Formula; System; Theory; Remark; Result
dissociation of adsorbed SiHI3 into SiI3* and H* on Si-terminated NiSi2(111); -; RPBE//rev-vdW-DF2; not checked against measurements; ΔEr (each adsorbed species calculated separately) -0.87 eV
In-Zn-O in the amorphous phase (In:Zn at. ratio 1:3); "O atom (bonded to 4 Zn; 3.01 Å from the defect) at interstitial H (charge +1; as a hydroxyl; nearest metals Zn at 2.5 Å, Zn at 2.5 Å, Zn at 2.6 Å, Zn at 2.6 Å and Zn at 2.6 Å)"; DFT (r2SCAN); "such values missed their lab check; a learned potential made the glass; includes a lasting rearrangement of the glass"; "C_Q(¹⁷O) -3.22 MHz; η (EFG) 0.24"
amorphous InGaZnO4; "O atom (bonded to 1 In, 1 Ga and 2 Zn; 3.62 Å from the defect) at interstitial H (charge -1; as H on metal; nearest metals In at 1.9 Å, In at 1.9 Å, Ga at 2.8 Å, Ga at 2.8 Å and Zn at 3.2 Å)"; HSE06 on r2SCAN geometries; "such values missed their lab check; a learned potential made the glass; usually not the lowest form at this charge; includes a lasting rearrangement of the glass; the sign means little, as η is near 1"; C_Q(¹⁷O) 1.72 MHz
PH3/Ru(0001); -; rev-vdW-DF2; some starts fell apart, so it may be short-lived; "minimum bond length from adsorbed-species phosphorus to surface ruthenium 2.31 Å; r(P–H) within the adsorbate 1.42 Å"
amorphous phase of In-Ga-Zn-O with 1:1:4 cation stoichiometry; 12 In atoms, undefected host, quenched structure no. 3; DFT (r2SCAN); "such values missed their lab check, which had only other elements; a learned potential made the glass"; "mean absolute ¹¹⁵In quadrupolar coupling constant C_Q over all sites 214 MHz; site-averaged magnitude of the ¹¹⁵In NMR quadrupolar coupling C_Q (8 sites with 5 O in the first coordination shell) 198 MHz; site-averaged magnitude of the ¹¹⁵In NMR quadrupolar coupling C_Q (4 sites with 6 O in the first coordination shell) 246 MHz"
gas-phase reaction Al(EtCp)I2 → Al(CH3)I2 + cyclo[C(CH2)CHCHCHCH]; -; rev-vdW-DF2//PBE0-D3(BJ); not checked against measurements; ΔH_298K of reaction 139.0 kJ/mol
GeS2 in the amorphous state; reaction Ge-S + HF → Ge-F + H-S of one molecule with one Ge-S bond, at a typical Ge–S–Ge linkage of 82°, breaking bond 2.27 Å, target Ge bonded to 4 S, leaving S to 2 Ge; PBE0-D3(BJ) on r2SCAN+rVV10 geometries; a learned potential made the glass; "calculated Γ-point band gap of the cell before the molecule is introduced 3.00 eV; calculated supercell band gap at Γ with the unreacted molecule nearby 2.93 eV; calculated electronic gap of the cell at k = 0 in the transition state (TS) 3.04 eV; calculated Eg(Γ) of the product cell 2.99 eV"
the gas-phase reaction AlH2(iPr) → AlH2 + iPr; -; r2SCAN-D4//PBE0-D3(BJ); not checked against measurements; bond dissociation enthalpy, ΔH_298 265.5 kJ/mol
zirconium–lanthanum neutral-atom pair in isolation; lowest-energy electronic solution found; scalar-relativistic r2SCAN; -; "ΔE from the lowest to the next-lowest electronic configuration found at R = 1.2 Å 0.22 eV; ΔE from the lowest to the next-lowest electronic configuration found at R = 1.3 Å 0.36 eV; ΔE from the lowest to the next-lowest electronic configuration found at R = 1.4 Å 0.26 eV; ΔE from the lowest to the next-lowest electronic configuration found at R = 1.5 Å 0.11 eV; ΔE from the lowest to the next-lowest electronic configuration found at R = 1.6 Å 0.31 eV; ΔE from the lowest to the next-lowest electronic configuration found at R = 1.8 Å 0.17 eV"
gaseous SiH3(OSiMe3); name: (trimethylsiloxy)silane; PBE0-D3(BJ)//ωB97X-D3(BJ); not checked against measurements; "first vertical ionization energy 9.86 eV; AIE 9.18 eV"
c-boron monoarsenide; S substituting for As, net charge +1 per defect, number density 1 x 10^20/cm^3, scattering by free charge carriers excluded; HSE06 (partly with r2SCAN force constants) + T-matrix and Boltzmann transport; the same calculation in r2SCAN missed its lab check on dopants that give free carriers; "phonon thermal conductivity at room temperature with mean free paths limited to 20 nm by boundary scattering 20.9 W/m·K; phonon thermal conductivity at room temperature with mean free paths limited to 100 nm by boundary scattering 64.5 W/m·K; phonon thermal conductivity at room temperature with mean free paths limited to 1000 nm by boundary scattering 162 W/m·K"
ligand detachment step Ir(CH3C(O)CC(CH3)O)(CH3COCHCOCH3)* → Ir(CH3COCHCOCH3)* + CH3C(O)CC(CH3)O* on Ir(211); acac: acetylacetonate; rev-vdW-DF2; this method puts whole depositions too far uphill; ΔEr (each adsorbed species calculated separately) -0.26 eV